Simulation summary

Cd$_{2}$Eu$_{2}$KSb$_{3}$ (Pnma) was studied in r2SCAN+rVV10, where its DOS(E$_{F}$) equals 0.11 per eV per atom.

Mg4PdAg2 (R-3m) was studied in r2SCAN meta-GGA, where its DOS(E$_{F}$) equals 0.36 per eV per atom.

Bi$_{4}$Au$_{3}$AgSr$_{2}$ (P$\bar{4}$m2) was studied in r2SCAN+rVV10, where its DOS(E$_{F}$) equals 0.28 per eV per atom.

Within r2SCAN meta-GGA, Am$_{2}$LiO$_{3}$ (Immm) is found to have a DOS(E$_{F}$) of 0.67 per eV per atom.

Within r2SCAN meta-GGA, Pt$_{7}$MgSr$_{2}$P$_{3}$ (I$\bar{4}$m2) is found to have a DOS(E$_{F}$) of 0.39 per eV per atom.

Al$_{3}$RhGd$_{2}$ (P6$_{3}$/mmc) was studied in r2SCAN meta-GGA, where its DOS(E$_{F}$) equals 0.37 per eV per atom.

Within r2SCAN+rVV10, Bi$_{3}$Pt$_{2}$Te (P$\bar{3}$m1) is found to have a DOS(E$_{F}$) of 0.43 per eV per atom.

SrPdBi (Pnma) was studied in r2SCAN+rVV10, where its DOS(E$_{F}$) equals 0.56 per eV per atom.

Within r2SCAN meta-GGA, SnZrLi$_{2}$Se$_{4}$ (P2/m) is found to have a DOS(E$_{F}$) of 0.11 per eV per atom.

Within r2SCAN meta-GGA, La5YCu6 (Immm) is found to have a DOS(E$_{F}$) of 0.70 per eV per atom.

Al$_{7}$AgCa$_{2}$ (P4mm) was studied in r2SCAN meta-GGA, where its DOS(E$_{F}$) equals 0.23 per eV per atom.

Within r2SCAN+rVV10, Cs3MgBr6 (Cmc21) is found to have a DOS(E$_{F}$) of 0.047 per eV per atom.

Within r2SCAN meta-GGA, ZnAu$_{3}$Ti$_{2}$ (P$\bar{3}$m1) is found to have a DOS(E$_{F}$) of 0.57 per eV per atom.

Within r2SCAN meta-GGA, Ca5YIn6 (Immm) is found to have a DOS(E$_{F}$) of 0.47 per eV per atom.

Ga$_{3}$Zn$_{2}$Sr$_{2}$ (C2/m) was studied in r2SCAN meta-GGA, where its DOS(E$_{F}$) equals 0.48 per eV per atom.

Y2Pd14B5 (I41/amd) was studied in r2SCAN meta-GGA, where its DOS(E$_{F}$) equals 0.33 per eV per atom.

Pt$_{3}$Pd$_{3}$Mn (R$\bar{3}$) was studied in r2SCAN meta-GGA, where its DOS(E$_{F}$) equals 1.16 per eV per atom.

Within r2SCAN meta-GGA, In$_{3}$Ir$_{5}$ (Cmmm) is found to have a DOS(E$_{F}$) of 0.66 per eV per atom.

Within r2SCAN meta-GGA, titanium diphosphide (Pnma) is found to have a DOS(E$_{F}$) of 0.20 per eV per atom.

Pd$_{2}$HfSc (Fm$\bar{3}$m) was studied in r2SCAN meta-GGA, where its DOS(E$_{F}$) equals 0.84 per eV per atom.

Within r2SCAN meta-GGA, Ga$_{2}$Cu$_{2}$Mg$_{7}$ (C2/m) is found to have a DOS(E$_{F}$) of 0.33 per eV per atom.

ScLa$_{4}$ (R$\bar{3}$m) was studied in r2SCAN meta-GGA, where its DOS(E$_{F}$) equals 1.05 per eV per atom.

GaZnNi$_{2}$ (P4/mmm) was studied in r2SCAN meta-GGA, where its DOS(E$_{F}$) equals 0.51 per eV per atom.

AlAu$_{4}$AgSc$_{2}$ (R$\bar{3}$m) was studied in r2SCAN meta-GGA, where its DOS(E$_{F}$) equals 0.46 per eV per atom.